DFT results

When InAl2Ga2Sb5 [Cm] (Imm2-type ordering) is calculated with HSE06 hybrid DFT, the a-axis length is 7.637 Å, the lattice constant b is 22.02 Å, the c is 4.402 Å, the calculated density is 5.036 g/cm³ and the mean NN distance is 2.678 Å.
When CaRhAs [P213] (pressure: 2 GPa) is calculated with SCAN, the N(E) within ~0.4 eV of EF is 0.304 states/eV per atom.